Calculated properties

Crystal  System  Method  Remark  Common logarithm of an upper bound on the high-pressure-limit rate constant in s⁻¹ at 200 °C  Common logarithm of an upper bound on the high-pressure-limit rate constant in s⁻¹ at 300 °C  Common logarithm of an upper bound on the high-pressure-limit rate constant in s⁻¹ at 400 °C
the gas-phase reaction AlEt2Cl → AlEtCl + Et  -  a collision-limit estimate on ωB97M(2)//PBE0-D3(BJ)  not checked against measurements  -15.7  -9.4  -5.0
gas-phase reaction ScCp2(NCO) → ScCp2 + NCO  -  a collision-limit estimate on r2SCAN-D4//PBE0-D3(BJ)  not checked against measurements  -34.3  -25.0  -18.5
gas-phase reaction ZnMeI → ZnMe + I  -  a collision-limit estimate on CCSD(T)//PBE0-D3(BJ)  not checked against measurements  -21.5  -14.9  -10.2
gas-phase reaction Ru(C2H4)(CO)4 → Ru(CO)4 + C2H4  -  a collision-limit estimate on CCSD(T)//PBE0-D3(BJ)  not checked against measurements  5.0  7.4  9.0
gas-phase reaction [Li(NH2)]2 → 2 Li(NH2)  -  a collision-limit estimate on CCSD(T)//PBE0-D3(BJ)  not checked against measurements  -10.0  -5.2  -1.8
gas-phase reaction InH3(NH2Me) → InH3 + MeNH2  -  a collision-limit estimate on PBE0-D3(BJ)  not checked against measurements  7.6  9.2  10.3
gas-phase reaction LaCl3(NH3) → LaCl3 + NH3  -  a collision-limit estimate on r2SCAN-D4//PBE0-D3(BJ)  not checked against measurements  4.8  7.0  8.5
gas-phase reaction MoCl5(NHMe2) → MoCl5 + HNMe2  -  a collision-limit estimate on r2SCAN-D4//PBE0-D3(BJ)  not checked against measurements  6.9  8.9  10.4
the gas-phase reaction GeCl(NH2)3 → Ge(NH2)3 + Cl  -  a collision-limit estimate on r2SCAN-D4//PBE0-D3(BJ)  not checked against measurements  -27.6  -19.9  -14.4
the gas-phase reaction Sn(dmap)2 → Sn(dmap) + dmap  dmap: 1-dimethylamino-2-propoxo  a collision-limit estimate on ωB97M-V//PBE0-D3(BJ)  not checked against measurements  -22.2  -14.6  -9.2
gas-phase reaction GaMe2(iBu) → GaMe2 + iBu  -  a collision-limit estimate on ωB97M-V//PBE0-D3(BJ)  not checked against measurements  -14.0  -8.2  -4.0
the gas-phase reaction SiH3(NSi2H6) → SiH3 + NSi2H6  NSi2H6: disilylamido  a collision-limit estimate on ωB97M-V//PBE0-D3(BJ)  not checked against measurements  -31.3  -22.5  -16.3